DFT results

* Ca2YBiO6 in R-3: r2SCAN Pugh ratio (K/G) 1.83, longitudinal sound velocity vL 6.24 km/s, shear wave velocity 3.51 km/s, Debye velocity 3.90 km/s, ΘD 479 K, κph,min 1.3 W/m-K
* Hf2PtZn in Amm2: r2SCAN (remark: metallic, and in good metals electrons carry most of the heat) Pugh ratio (K/G) 2.66, longitudinal sound velocity vL 4.07 km/s, shear wave velocity 2.04 km/s, Debye velocity 2.29 km/s, ΘD 258 K, κph,min 0.65 W/m-K
* SrCa2Ir in Cmcm: r2SCAN (remark: metallic, and in good metals electrons carry most of the heat) Pugh ratio (K/G) 1.75, longitudinal sound velocity vL 3.18 km/s, shear wave velocity 1.81 km/s, Debye velocity 2.02 km/s, ΘD 191 K, κph,min 0.38 W/m-K
* Sc7Mg5 in Cm: r2SCAN (remark: metallic, and in good metals electrons carry most of the heat) Pugh ratio (K/G) 1.88, longitudinal sound velocity vL 5.75 km/s, shear wave velocity 3.21 km/s, Debye velocity 3.57 km/s, ΘD 368 K, κph,min 0.81 W/m-K
* Mg3Zn in Cmcm: r2SCAN (remark: metallic, and in good metals electrons carry most of the heat) Pugh ratio (K/G) 1.71, longitudinal sound velocity vL 5.39 km/s, shear wave velocity 3.09 km/s, Debye velocity 3.43 km/s, ΘD 377 K, κph,min 0.87 W/m-K
* ScZr3Ir4 in Pmmm: r2SCAN (remark: metallic, and in good metals electrons carry most of the heat) Pugh ratio (K/G) 3.58, longitudinal sound velocity vL 4.57 km/s, shear wave velocity 2.06 km/s, Debye velocity 2.32 km/s, ΘD 266 K, κph,min 0.72 W/m-K
* Cd2GeSiP4 in I-4: r2SCAN Pugh ratio (K/G) 1.93, longitudinal sound velocity vL 5.56 km/s, shear wave velocity 3.08 km/s, Debye velocity 3.43 km/s, ΘD 366 K, κph,min 0.84 W/m-K
* Ba3Se2S in C2/c: r²SCAN+rVV10 Pugh ratio (K/G) 1.73, longitudinal sound velocity vL 3.97 km/s, shear wave velocity 2.26 km/s, Debye velocity 2.52 km/s, ΘD 229 K, κph,min 0.44 W/m-K
* (NO)(IF5)(NO3) in P-1: r²SCAN+rVV10 Pugh ratio (K/G) 1.89, longitudinal sound velocity vL 2.92 km/s, shear wave velocity 1.63 km/s, Debye velocity 1.81 km/s, ΘD 228 K, κph,min 0.62 W/m-K
* BiMgF5 in C2/c: r2SCAN Pugh ratio (K/G) 2.62, longitudinal sound velocity vL 4.70 km/s, shear wave velocity 2.36 km/s, Debye velocity 2.65 km/s, ΘD 320 K, κph,min 0.86 W/m-K
* Hf4TaN4 in I4/m: r2SCAN (remark: metallic, and in good metals electrons carry most of the heat) Pugh ratio (K/G) 1.66, longitudinal sound velocity vL 5.81 km/s, shear wave velocity 3.35 km/s, Debye velocity 3.72 km/s, ΘD 478 K, κph,min 1.3 W/m-K
* Ba2MnTaO6 in I4/mmm: r²SCAN+U Pugh ratio (K/G) 1.66, longitudinal sound velocity vL 5.96 km/s, shear wave velocity 3.45 km/s, Debye velocity 3.83 km/s, ΘD 479 K, κph,min 1.3 W/m-K
* La2MoN3 in Immm: r2SCAN (remark: metallic, and in good metals electrons carry most of the heat) Pugh ratio (K/G) 1.93, longitudinal sound velocity vL 5.99 km/s, shear wave velocity 3.32 km/s, Debye velocity 3.70 km/s, ΘD 438 K, κph,min 1.1 W/m-K
* Gd2B4O9 in P-1: r2SCAN Pugh ratio (K/G) 1.83, longitudinal sound velocity vL 6.84 km/s, shear wave velocity 3.85 km/s, Debye velocity 4.28 km/s, ΘD 603 K, κph,min 1.8 W/m-K
* Ag3TaF8 in C2/c: r2SCAN Pugh ratio (K/G) 9.16, longitudinal sound velocity vL 3.12 km/s, shear wave velocity 0.96 km/s, Debye velocity 1.10 km/s, ΘD 136 K, κph,min 0.49 W/m-K
* Ca8Rh3Au2 in Cmmm: r2SCAN (remark: metallic, and in good metals electrons carry most of the heat) Pugh ratio (K/G) 2.46, longitudinal sound velocity vL 3.70 km/s, shear wave velocity 1.90 km/s, Debye velocity 2.13 km/s, ΘD 213 K, κph,min 0.47 W/m-K
* TiNi5Al2 in I4/mmm: r2SCAN (remark: metallic, and in good metals electrons carry most of the heat) Pugh ratio (K/G) 2.25, longitudinal sound velocity vL 6.57 km/s, shear wave velocity 3.47 km/s, Debye velocity 3.88 km/s, ΘD 510 K, κph,min 1.5 W/m-K
* Sr5Au2O8 in I4/mmm: r2SCAN Pugh ratio (K/G) 2.50, longitudinal sound velocity vL 4.70 km/s, shear wave velocity 2.40 km/s, Debye velocity 2.69 km/s, ΘD 324 K, κph,min 0.87 W/m-K
* Fe4AgAl5 in P4/mmm: r2SCAN (remark: metallic, and in good metals electrons carry most of the heat) Pugh ratio (K/G) 1.45, longitudinal sound velocity vL 6.14 km/s, shear wave velocity 3.68 km/s, Debye velocity 4.07 km/s, ΘD 515 K, κph,min 1.4 W/m-K
* ScPSe2S2 in P-1: r²SCAN+rVV10 Pugh ratio (K/G) 1.64, longitudinal sound velocity vL 3.52 km/s, shear wave velocity 2.04 km/s, Debye velocity 2.26 km/s, ΘD 235 K, κph,min 0.51 W/m-K
* CaP (calcium monophosphide) in P-6m2: r2SCAN Pugh ratio (K/G) 1.55, longitudinal sound velocity vL 6.39 km/s, shear wave velocity 3.76 km/s, Debye velocity 4.17 km/s, ΘD 429 K, κph,min 0.92 W/m-K
* NbW3Te6Se2 in Pmm2: r²SCAN+rVV10 (remark: metallic, and in good metals electrons carry most of the heat) Pugh ratio (K/G) 1.39, longitudinal sound velocity vL 3.09 km/s, shear wave velocity 1.87 km/s, Debye velocity 2.07 km/s, ΘD 211 K, κph,min 0.45 W/m-K
* Ta2VMn in P4/mmm: r2SCAN (remark: metallic, and in good metals electrons carry most of the heat) Pugh ratio (K/G) 1.91, longitudinal sound velocity vL 4.85 km/s, shear wave velocity 2.70 km/s, Debye velocity 3.00 km/s, ΘD 362 K, κph,min 0.94 W/m-K
* Mg2ZnGa3 in Cm: r2SCAN (remark: metallic, and in good metals electrons carry most of the heat) Pugh ratio (K/G) 2.16, longitudinal sound velocity vL 4.52 km/s, shear wave velocity 2.42 km/s, Debye velocity 2.70 km/s, ΘD 306 K, κph,min 0.75 W/m-K